At the optB88-vdW level, the neutral C interstitial (Cᵢ) in OSc₃Zn (space group P6₃/m, no. 176) (periodic cell with 30 atoms) shows an electronic DOS in a window of about ±0.4 eV centered on the Fermi energy of 0.775 states/eV per atom.
According to HISS, the (110) CdNaS₃Sb surface (space group C2/c, no. 15) (8.5 Å thick film) has a calculated minimum direct band gap of 1.394 eV.
According to HLE16, Ga3Al5P8 (space group R3m) has a calculated widest gap in the density of states around EF of 2.528 eV and a calculated ε(lowest unoccupied) − ε(highest occupied) of 2.528 eV.
According to DFT (r2SCAN), the (11-20) Al₃CuIr₂Ru₂ surface (space group R-3m, no. 166) (4.2 Å thick film) has a vacuum work function of 4.9 eV.
According to SevenNet-l3i5 (machine-learned potential), BaCa₂O₁₂SrTi₂Zr₂ (space group R3m, no. 160) has a formation enthalpy of -3.1 eV atom⁻¹.
At the DFT (PBEsol) level, InNi₂O₆Ta (space group R3, no. 146) shows a largest on-site spin moment of 1.410 μB.
According to PET-OMat-S (machine-learned potential), the (110) NbRu₄Y₃ surface (space group P4/mmm, no. 123) (6.9 Å thick film) has a surface formation energy of 1.6 J/m2.
At the DFT (PBEsol) level, Mo₄W₅ (space group C2/m, no. 12) shows an electronic DOS in a window of about ±0.2 eV centered on the Fermi energy of 0.511 states/eV per atom.
At the DFT (r2SCAN) level, a Bi-for-Sb substitution (BiSb) in Pt₉SbY₂ (space group P4/mmm, no. 123) (on 1 of 4 sublattice sites) shows an electronic DOS in a window of about ±0.4 eV centered on the Fermi energy of 0.477 states/eV per atom.
At the r²SCAN+rVV10 level, the (100) surface of Sr2MnO3Cl (space group P4/nmm) (7.7 Å film) shows a largest on-site spin moment of 3.416 μB.
At the rVV10 level, a two-dimensional crystal of BaFSbSe₂ (space group P2₁/c, no. 14) (thickness of 2 layers) shows an average electron effective mass of 0.32 m_e.
At the GAM level, a Co-for-Zn substitution (CoZn) in MgSnZn (space group Cmc2₁, no. 36) (on 1 of 8 sublattice sites) shows an electronic DOS in a window of about ±0.4 eV centered on the Fermi energy of 0.377 states/eV per atom.